otherwise H-passivated (111) surface of Si, band of the rock of SiH3 bonded to Si (2 modes per cell) at the reacting site after the step Si2H6(g) → Si2H5* + H* (at two neighbouring top atoms (bare Si and bare Si)), 1.2 nm² cell / rev-vdW-DF2 (remark: not checked against measurements; the product may have lower forms) / IR band intensity per simulation cell (electric field along the surface normal): 13 km/mol
amorphous InGaZnO_x (In/Ga/Zn molar ratio 10/1/1), In atom (neighbours O at 2.08, 2.12, 2.13, 2.16 and 2.19 Å; nearest metal In at 3.07 Å; 2.2 Å from the defect) at an O vacancy (charge +1; the missing O was bonded to 2 In and 1 Ga; nearest metals In at 1.8 Å, In at 2.2 Å, Ga at 2.8 Å, In at 3.2 Å and In at 3.5 Å) / LAK on r2SCAN geometries (remark: a learned potential made the glass; it may ionize in a larger cell; this form is never the stable one in HSE06) / integrated s spin density within the atom's PAW sphere: 0.003 electrons / l = 1 projected spin population in the atom's PAW augmentation sphere: 0.005 electrons / d contribution to the atomic spin moment inside the PAW sphere: 0.006 electrons
non-crystalline Ga-Zn oxide of metal composition Ga:Zn = 1:1, O atom (bonded to 2 Ga and 1 Zn; 2.97 Å from the defect) at an O vacancy holding two H (charge 0; as two H on metals; the missing O was bonded to 2 Ga and 1 Zn; nearest metals Ga at 1.7 Å, Ga at 2.9 Å, Ga at 3.1 Å, Zn at 3.6 Å and Ga at 3.7 Å) / r2SCAN (remark: such values missed their lab check; a learned potential made the glass; includes a lasting rearrangement of the glass) / ¹⁷O C_Q: 5.13 MHz / η (EFG): 0.62
C2H6 adsorbed on bare hexagonal La2O3(0001), coverage 0.83 per nm², intact / ωB97M-V//r2SCAN+rVV10 / electronic adsorption energy ΔE$_{ads}$, exothermic negative: -0.30 eV
gallium(III) nitride (P6$_{3}$mc, No. 186), struck Ga lattice atom, wurtzite structure, bonded to 4 N, 192-atom cell at 0 K, kicked along [-0.7 1 -0.3 0.12], 50° from pointing at a bonded neighbour, on a line that passes 0.8 Å from the Ga atom 3.1 Å ahead, one trajectory after a recoil of 35.7 eV / r2SCAN molecular dynamics / recoil atom displacement after 57.61 fs: 3.22 Å / recoil atom displacement after 87.96 fs: 3.49 Å / recoil atom displacement after 129.76 fs: 3.51 Å / recoil atom displacement after 194.95 fs: 3.45 Å / recoil atom displacement after 290.02 fs: 3.69 Å / recoil atom displacement after 436.63 fs: 4.18 Å
zinc-blende GaAs (F-43m), Sn on Ga's site next to a vacancy of As, in its lowest form at each charge / HSE06 / formation energy change ΔE$_{form}$ at the VBM for defect charge +2 and a -1.5% hydrostatic change in cell volume: 66 meV / formation energy change ΔE$_{form}$ at the VBM for defect charge +2 and a +1.5% hydrostatic change in cell volume: -79 meV / E$_{f}$(ε) − E$_{f}$(0) for charge state q = +2 with E$_{F}$ at the VBM, biaxial strain ε = -2% in the (001) plane, most favorable orientation: 218 meV / E$_{f}$(ε) − E$_{f}$(0) for charge state q = +2 with E$_{F}$ at the VBM, biaxial strain ε = +2% in the (001) plane, most favorable orientation: 120 meV / E$_{form}$(ε = -1%) − E$_{form}$(ε = 0), uniaxial σ ∥ [110], q = +2, E$_{F}$ = E$_{V}$, lowest-energy orientation: 127 meV / E$_{form}$(ε = +1%) − E$_{form}$(ε = 0), uniaxial σ ∥ [110], q = +2, E$_{F}$ = E$_{V}$, lowest-energy orientation: 24 meV
HfZrO4 (Pc), F on O's site next to Y on Zr's site, polar orthorhombic phase, Hf and Zr in alternate (001) planes, charge +1, spin 1/2, on the O site with 1 Hf and 2 Zr at a mean 2.11 Å, about C1 symmetry, nucleus: Y with 1 F at 2.20 Å and 6 O at 2.20 to 2.37 Å, part of the defect, 2.37 Å from the atom with the most spin / DD-PBE0 on HSE06 geometries (remark: a lower, rearranged state exists; the isotropic part lacks core polarization) / isotropic hyperfine constant a of yttrium-89: 1.51 MHz / anisotropic ⁸⁹Y hyperfine parameter b (A∥ = a + 2b): -0.56 MHz
the reaction Mo(PhMe)2* → Mo(PhMe)* + PhMe* on Mo(110) precovered with 9.1 H per nm², 1.75 nm² cell / rev-vdW-DF2 (remark: this method missed its lab check on clean surfaces' barriers; the path may rise further; only an estimate, as no saddle converged) / intrinsic activation energy of the surface step, from the adsorbed reactant: 0.90 eV